Computed values

DFT-PBEsol run on Al3Zr (space group I4/mmm), randomly placed Al vacancies, D023 structure, 5.8 per 100 lattice sites, or 8% of the Al sites finished: shortest distance from Zr to the nearest Zr = 3.77 Å, shortest distance from Zr to the nearest Al = 2.77 Å, shortest distance from Al to the nearest Al = 2.70 Å